{"formula": "HfNbMn2", "sg": "P4/mmm", "xc": "MVS", "net spin moment [μB/atom]": 0.6}
{"formula": "BaPtAl6", "sg": "P4/mmm", "case": "neutral vacant barium site, 32-atom simulation cell, with respect to the elemental phases", "xc": "DFT-PBEsol", "defect formation enthalpy ΔHf [eV]": 3.2}
{"formula": "TiNi2Si6", "sg": "P-3m1", "case": "Hf substituting for Ti, 1 in 4", "xc": "DFT (LDA)", "remark": "doubtful: it includes the strain energy of another functional's geometry", "substitution energy E_sub [eV]": 0.1}
{"formula": "Nb2WMo6", "sg": "C2/m", "case": "(100) surface, 12.1 Å film", "xc": "DFT-HSE06", "theoretical band gap [eV]": 0.0}
{"formula": "Co3Cu4", "sg": "I4mm", "case": "(100) surface, 6.2 Å film", "xc": "PET-OMat-S (machine-learned potential)", "surface energy per unit area [J/m2]": 2.0}
{"formula": "SrRhGe3", "sg": "I4mm", "case": "neutral Sr vacancy, 25-atom cell, from the pure elements", "xc": "optB86b-vdW", "remark": "doubtful: it includes the strain energy of another functional's geometry", "defect formation enthalpy ΔHf [eV]": 3.9}
{"formula": "(110)-oriented Mg2TiAu3 surface", "sg": "P4/mmm", "case": "t_film = 4.5 Å", "xc": "PBEsol+DMFT", "theoretical band gap [eV]": 0.0}
{"formula": "tetradymite-type Bi2Se2Te", "case": "carbon at the selenium position, 1/14 substitution", "xc": "rVV10", "remark": "doubtful", "substitution energy E_sub [eV]": 5.2}
{"formula": "Na3TeF", "sg": "Pm-3m", "case": "iodine at the tellurium position, 1/8 substitution", "xc": "DFT-HSE06", "remark": "doubtful: it includes the strain energy of another functional's geometry", "substitution energy E_sub [eV]": 1.7}
{"formula": "(010)-oriented Ag2CdSiS3Se surface", "sg": "Cm", "case": "t_film = 3.9 Å", "xc": "DFT-PBEsol", "surface energy per unit area [J/m2]": 0.4}
{"formula": "lanthanum diselenide", "sg": "C2/m", "case": "arsenic at the selenium position (next to 4 La and 1 Se), 1/16 substitution", "xc": "r²SCAN+D3(BJ)-ATM", "remark": "doubtful: it includes the strain energy of another functional's geometry", "substitution energy E_sub [eV]": 1.7}
{"formula": "K2TiNbO6", "sg": "P4mm", "xc": "HSE03", "maximum local spin moment [Bohr magnetons]": 0.452}
{"formula": "Be2Si2AsP3", "sg": "Pm", "xc": "SOGGA11", "average volume per atom [Å^3/atom]": 17}
{"formula": "Sc2NiAl4Si2", "case": "(001) thin film, ~9 Å thick, indexed on the ordered crystal's axes, outermost Sc replaced by Mg", "xc": "DFT-r2SCAN", "remark": "doubtful", "DOS near EF (about ±0.2 eV) [states/eV per atom]": 0.240}
{"formula": "Zr2S3Se", "sg": "C2/m", "case": "freestanding sheet, layer number N = 1", "xc": "PET-OMat-S+D3(BJ) (machine-learned potential)", "cleavage energy Ecl [J/m2]": 0.4}
{"formula": "MgMnF4", "sg": "C2/c", "case": "(001) surface, 7.3 Å film", "xc": "DFT-r2SCAN", "conduction band minimum below the vacuum level [eV]": 2.9}
{"formula": "(010)-oriented K2CaSn2S4 surface", "sg": "C2/m", "case": "t_film = 8.1 Å", "xc": "DFT-HSE06", "theoretical min. direct gap [eV]": 1.956}
{"formula": "NiCO5", "sg": "P1", "case": "neutral oxygen interstitial, 35-atom simulation cell", "xc": "DFT-HSE06", "maximum local spin moment [Bohr magnetons]": 1.638}
{"formula": "Pd4AgSn", "case": "(100) thin film, ~8 Å thick, indexed on the ordered crystal's axes", "xc": "DFT-HSE06", "DOS near EF (about ±0.2 eV) [states/eV per atom]": 0.301}
{"formula": "MgSc2Zr", "sg": "P4/mmm", "case": "W substituting for Zr, 1 in 8", "xc": "DFT-PBEsol", "substitution energy E_sub [eV]": 1.0}
{"formula": "Sc6Sn2O", "case": "(0001) thin film, ~10 Å thick, indexed on the ordered crystal's axes, outermost Sc replaced by Y", "xc": "DFT-HSE06", "theoretical band gap [eV]": 0.0}
{"formula": "Sn2BO3Cl", "sg": "P321", "xc": "DFT-r2SCAN", "hole eff. mass (directional harmonic avg.) [mₑ]": 1.009}
{"formula": "L12-ordered Fe3Pt", "case": "zinc at the platinum position, x_Zn = 25%", "xc": "PBEsol+DMFT", "largest long-lived d-shell local moment in the paramagnetic state [Bohr magnetons]": 1.842, "max. instantaneous d moment [Bohr magnetons]": 2.412}
{"formula": "AgSn2Sb3", "sg": "Cc", "case": "gallium at the tin position (site 2 of 2), 1/12 substitution", "xc": "DFT-PBEsol", "DOS near EF (about ±0.4 eV) [states/eV per atom]": 0.205}